First-principles data

| Crystal | Symmetry | System | Theory | Result |
|---|---|---|---|---|
| ordered Ta0.25Nb0.75As0.5P0.5 | Cm | +1.6% uniaxial deformation along [100] | PBE | d_max from Nb to its first coordination shell 2.646 angstrom; average lateral strain -0.406 % |
| Ti2Nb3Mo3 | Pmm2 | +2.4% biaxial strain in the (010) plane | r2SCAN | d_max from Nb to its first coordination shell 3.455 angstrom; strain perpendicular to the (010) plane -3.127 % |
| TiNbVN3 | Imm2 | - | PBE | d_max from Nb to its first coordination shell 2.214 angstrom |
| TiNb3Ru4 | Cmmm | +2% uniaxial deformation along [100] | PBE | d_max from Nb to its first coordination shell 3.424 angstrom; average lateral strain -0.680 % |
| VNbO4 | P21 | +3% uniaxial deformation along [100] | PBEsol | d_max from Nb to its first coordination shell 2.001 angstrom; average lateral strain -1.101 % |
| ordered Ta0.25Nb0.75N | Pmm2 | under biaxial strain of -1% in the (001) plane | PBE | d_max from Nb to its first coordination shell 2.219 angstrom; strain perpendicular to the (001) plane 0.663 % |
| Nb3WO8 | Cmmm | under biaxial strain of -2% in the (010) plane | r2SCAN | d_max from Nb to its first coordination shell 2.079 angstrom; strain perpendicular to the (010) plane 0.690 % |
| TiNbGe4 | F222 | -3% biaxial strain in the (001) plane | PBE | d_max from Nb to its first coordination shell 2.828 angstrom; strain perpendicular to the (001) plane 1.378 % |
| TaNb3C2N2 | Pmm2 | +0.5% biaxial strain in the (001) plane | r2SCAN | d_max from Nb to its first coordination shell 2.266 angstrom; strain perpendicular to the (001) plane -0.273 % |
| AlNbO4 | Cmmm | under biaxial strain of -1% in the (001) plane | PBE | d_max from Nb to its first coordination shell 1.996 angstrom; strain perpendicular to the (001) plane 0.536 % |
| ScNbGa2Sb2 | Amm2 | +0.8% biaxial strain in the (001) plane | PBEsol | d_max from Nb to its first coordination shell 2.921 angstrom; strain perpendicular to the (001) plane -0.645 % |
| ordered Ta0.25Nb0.75P | C2 | under biaxial strain of -1.5% in the (010) plane | PBEsol | d_max from Nb to its first coordination shell 2.509 angstrom; strain perpendicular to the (010) plane 1.517 % |
| ordered LiTa0.5Nb0.5O3 | C2 | -0.5% uniaxial deformation along [010] | PBE | d_max from Nb to its first coordination shell 2.063 angstrom; average lateral strain 0.033 % |
| LaLuTaNbO8 | P2 | under biaxial strain of +1% in the (010) plane | r2SCAN | d_max from Nb to its first coordination shell 1.970 angstrom; strain perpendicular to the (010) plane -1.110 % |
| Nb4Co7Cu | P2/m | +1.5% uniaxial deformation along [001] | PBE | d_max from Nb to its first coordination shell 2.999 angstrom; average lateral strain -0.478 % |
| ZrNbN2 | Imma | +1% uniaxial deformation along [100] | r2SCAN | d_max from Nb to its first coordination shell 2.255 angstrom; average lateral strain -0.301 % |
| Pb2BiNbO6 | Amm2 | - | r2SCAN | d_max from Nb to its first coordination shell 1.920 angstrom |
| ordered NbAs0.5P0.5 | Imm2 | - | PBE | d_max from Nb to its first coordination shell 2.632 angstrom |
| Ta5NbN6 | Cm | at 5 GPa | r2SCAN | d_max from Nb to its first coordination shell 2.170 angstrom; volume strain εV -1.504 % |
| TaNb5AsP5 | Cm | under biaxial strain of +1.5% in the (010) plane | PBEsol | d_max from Nb to its first coordination shell 2.617 angstrom; strain perpendicular to the (010) plane -1.219 % |
| Ti5Nb2NiSi8 | Pm | under biaxial strain of +1% in the (001) plane | PBEsol | d_max from Nb to its first coordination shell 2.756 angstrom; strain perpendicular to the (001) plane -1.126 % |
| ordered Ta0.5Nb0.5O2 | Cmmm | - | PBE | d_max from Nb to its first coordination shell 2.089 angstrom |
| Nb5O12 | C2 | under biaxial strain of +1.6% in the (100) plane | PBE | d_max from Nb to its first coordination shell 2.248 angstrom; strain perpendicular to the (100) plane -1.376 % |
| ordered Ta1.5Nb1.5Br8 | Cm | under biaxial strain of +1% in the (001) plane | PBE+D3(BJ) | d_max from Nb to its first coordination shell 2.870 angstrom; strain perpendicular to the (001) plane -0.428 % |
| Pb3HfNb2O9 | Cmmm | under biaxial strain of -0.5% in the (001) plane | r2SCAN | d_max from Nb to its first coordination shell 2.046 angstrom; strain perpendicular to the (001) plane 0.331 % |
| TaNbO5 | Pm | under biaxial strain of +2% in the (010) plane | PBE | d_max from Nb to its first coordination shell 2.367 angstrom; strain perpendicular to the (010) plane -0.745 % |
| Hf2ZrNbO8 | Pmm2 | under biaxial strain of +1.6% in the (001) plane | PBEsol | d_max from Nb to its first coordination shell 2.049 angstrom; strain perpendicular to the (001) plane -0.700 % |
| Nb8CN7 | C2/m | +1% uniaxial deformation along [100] | r2SCAN | d_max from Nb to its first coordination shell 2.229 angstrom; average lateral strain -0.249 % |
| ZrNbNi2 | Pm | -2.4% uniaxial deformation along [010] | r2SCAN | d_max from Nb to its first coordination shell 2.802 angstrom; average lateral strain 1.046 % |
| TiNbO4 | Pmma | -1.5% uniaxial deformation along [010] | r2SCAN | d_max from Nb to its first coordination shell 2.078 angstrom; average lateral strain 0.629 % |
| Nb2P5 | Pnma | -1% biaxial strain in the (001) plane | PBE | d_max from Nb to its first coordination shell 2.980 angstrom; strain perpendicular to the (001) plane 0.512 % |
| Ta2NbSi6 | C222 | - | PBE | d_max from Nb to its first coordination shell 2.840 angstrom |